First-principles data

Within RPBE on rescaled rev-vdW-DF2 geometries, inward diffusion of N at the ferromagnetic Ni(111) surface (the most weakly bound atom of an adsorbed layer of 4.2 N atoms/nm² (2 per cell), with the others left on the surface, from its most stable site on the surface to that up to 2.15 Å deep) (remark: not checked against measurements; the saddle leads to a state with another adatom moved) is found to have an Ea (overall, without ZPE) of 1.18 eV.
Within HSE06 hybrid DFT, germanium hopping between interstitial positions in cubic CaF2 (path: the lowest for long-range travel, charge 0) (remark: not checked against measurements) is found to have a lowest principal component of the activation elastic dipole tensor, transition state minus the orientation average of the ground state (positive if the crystal expands) of -5.5 eV, a ΔP2 (ΔP1 ≤ ΔP2 ≤ ΔP3), principal values of the saddle-point elastic dipole minus the orientation-averaged ground-state dipole, positive = expansive of -3.2 eV and a highest principal value of the activation elastic dipole tensor (saddle point minus orientation-averaged ground state, positive for expansion) of 8.7 eV.
Within r2SCAN meta-GGA, an In atom (bonded to 6 O at 2.08 to 2.31 Å) in amorphous In-Zn-O with In:Zn = 5:1 (defect-free, quenched sample 6) (remark: such values missed their lab check, which had only other elements; a learned potential made the glass) is found to have a ¹¹⁵In nuclear quadrupole coupling constant (C_Q) of -291 MHz and a quadrupolar asymmetry of 0.28.
The Al_Ti-Ga_Ti associate in rutile (O2Ti) (charge -1, spin 1/2, about C1 symmetry, nucleus: Ti with 6 O at 1.88 to 2.01 Å, 4.52 Å from the atom with the most spin) was studied in r2SCAN on HSE06 geometries (remark: this charge is never the stable one; in a test radical the isotropic part was over 25% off the all-electron value), where its ⁴⁷Ti Fermi contact term a_iso equals -0.23 MHz and its ⁴⁷Ti anisotropic hyperfine coupling b (A∥ = a + 2b) equals -0.18 MHz.
Within rev-vdW-DF2, an ordered monolayer of the carboxylic acid C11H5F17O2 (R-COOH → RCOO* + ½ H2, R = 1H,1H,2H,2H-perfluorodecyl) on Pt(111) (clean surface) (2.5 molecules per nm², 1 per cell) (remark: this kind of calculation missed its lab check; such tilts were far too large) is found to have a θ_tilt of the chains (vs surface normal) of 52 deg.
the product complex (PC) of the gas-phase ligand-exchange reaction ScBr3 + Al(N(CH3)2)3 ⟶ Sc(N(CH3)2)Br2 + Al(N(CH3)2)2Br (singlet) was studied in ωB97X-D3(BJ), where its Al–Br distance (bond formed in the reaction) equals 2.29 Å and its Mayer bond order of the Al–Br bond formed in the reaction equals 1.12.
An O atom (bonded to 1 Ga and 2 Zn; 3.53 Å from the defect) at an O vacancy holding one H (charge -1; as H on metal; the missing O was bonded to 2 Ga and 1 Zn; nearest metals Ga at 1.4 Å, Ga at 1.6 Å, Zn at 1.7 Å, Zn at 3.2 Å and Zn at 3.3 Å) in amorphous Ga-Zn-O with Ga:Zn = 1:5 was studied in HSE06 on r2SCAN geometries (remark: such values missed their lab check; a learned potential made the glass; it may ionize in a larger cell; metals trap two of the electrons, and in HSE06 such forms are almost never as stable as charge +1), where its electric quadrupole coupling constant C_Q of the O-17 nucleus equals 5.44 MHz.
The B_Mg-F_O associate in MgO (charge -1, spin 1/2, about Cs symmetry, nucleus: O with 5 Mg at 1.98 to 2.06 Å, 3.24 Å from the atom with the most spin) was studied in HSE06 hybrid DFT, where its oxygen-17 hyperfine interaction tensor eigenvalue closest to zero equals -7.42 MHz, its oxygen-17 hyperfine interaction tensor eigenvalue with the middle absolute value equals -7.46 MHz, its ¹⁷O HFC principal value Aii (greatest in magnitude) equals -11.5 MHz and its core spin-polarisation contribution to A_iso(¹⁷O) equals 0.76 MHz.